Computed values

| formula | case | functional | remark | result |
|---|---|---|---|---|
| interstitial Zn near the interface of amorphous HfO2 on amorphous In3GaZn2O8 | 2.7 Å into the amorphous In3GaZn2O8 from interface 2, bonded to 4 O at charge +2 | HSE06 | one site in one model; the defect moves or rebonds away from this site | total spin moment in charge state +2 0.00 μB; nearest-neighbour distance of the Zn atom (Zn–O), q = +2 1.916 angstrom; Q(Zn) from IAO analysis, charge state +2 1.50 e |
| In-for-P substitution near the interface of pseudomorphic In0.5Ga0.5As on InP(001) | depth 2.1 Å in InP from interface 1, 4 In nearest neighbours | HSE06 | one site in one model | total spin moment in charge state +1 1 μB; shortest interatomic distance from the In atom to a bonded neighbor, In, charge state +1 2.702 angstrom; Q(In) from IAO analysis, charge state +1 -0.04 e; maximum on-site spin moment from Hirshfeld partitioning, on In, charge state +1 0.27 μB |
| oxygen-vacancy–nitrogen complex near the interface of an amorphous HfO2 film on amorphous SiO2 | 1.2 Å deep in a-HfO2, measured from interface 1 | HSE06 | one site in one model | total spin moment in charge state +3 2 μB; nearest-neighbour distance of the N atom (N–O), q = +3 1.212 angstrom; Q(N) from IAO analysis, charge state +3 -0.17 e; maximum on-site spin moment from Hirshfeld partitioning, on N, charge state +3 0.97 μB |
| near-interface Ga vacancy, HfO2 on (0001) GaN | 0.9 Å into GaN from interface 1, Ga-face GaN (0001) / HfO2, mixed 3 N, 1 O coordination | HSE06 | one site in one model; the defect moves or rebonds away from this site | total spin moment in charge state +4 1 μB; shortest distance between N atoms on opposite sides of the vacancy, charge state +4 1.09 angstrom; maximum on-site spin moment from Hirshfeld partitioning, on N, charge state +4 0.76 μB |
| SiO2 on pseudomorphic Si0.75Ge0.25(001) with the in-plane lattice constant of Si | Si dangling bond (backed by two Si and one Ge, a centre of the Pb family) with added NH2 near the interface, 0.9 Å from interface 1 on the Si0.75Ge0.25 side | HSE06 | one site in one model | total spin moment in charge state 0 0.00 μB |
| Ga on Si's site near the interface of Si3N4 on the polar faces of Al0.25Ga0.75N | 0.8 Å into the amorphous Si3N4 from interface 2, the N face, (000-1), of Al0.25Ga0.75N against Si3N4, at a site bonded to 4 N | HSE06 | one site in one model | total spin moment in charge state 0 1 μB; nearest-neighbour distance of the Ga atom (Ga–N), q = 0 1.816 angstrom; Q(Ga) from IAO analysis, charge state 0 0.83 e; maximum on-site spin moment from Hirshfeld partitioning, on N, charge state 0 0.69 μB |
| one Br atom on free-standing monolayer h-BN with a four-atom hole (one N and its three neighbours) whose 6 rim atoms each carry one H | at its deepest site | HSE06-D3(BJ) on r²SCAN+rVV10 geometries | - | total spin magnetic moment 1 μB; theoretical gap between the highest occupied and lowest unoccupied states at Γ for a sheet supercell of 74 atoms 1.30 eV |
| interstitial Si near the interface of Si4O5N2 on Si(001) | 0.3 Å from interface 1 on the a-Si4O5N2 side, q = +2: 1 N + 3 Si neighbours, q = -2: 1 O + 2 Si neighbours | HSE06 | one site in one model; a charge may be bound only by the small cell | total spin moment in charge state -1 1 μB; nearest-neighbour distance of the Si atom (Si–O), q = -1 1.637 angstrom; Q(Si) from IAO analysis, charge state -1 1.04 e; maximum on-site spin moment from Hirshfeld partitioning, on Si, charge state -1 0.26 μB |